Simulation summary

Compound	System	Functional	Remark	Result
non-crystalline InGaZnO4 formed by cooling at 3 kelvin per picosecond	O atom (bonded to 1 In, 2 Ga and 1 Zn; 2.48 Å from the defect) at an O vacancy (charge +2; the missing O was bonded to 1 Ga and 2 Zn; nearest metals Zn at 2.1 Å, Ga at 2.1 Å, Zn at 2.9 Å, In at 2.9 Å and Ga at 3.1 Å)	LAK on r²SCAN geometries	such values missed their lab check; a learned potential made the glass; includes a lasting rearrangement of the glass	NQCC C_Q for ¹⁷O 3.53 MHz
hydrogen interstitial near the heterointerface of an amorphous ZrO2 film on amorphous Al2O3	4.2 Å into the amorphous ZrO2 from interface 2, bonded to 1 O at charge +1, bonded to 2 Zr at charge -2	DFT-r2SCAN	one site in one model; one charge is only metastable; the glass itself may hold the carrier; the same calculation in HSE06 missed its lab check	ε(-1/-2) − E_VBM, a-ZrO2 4.01 eV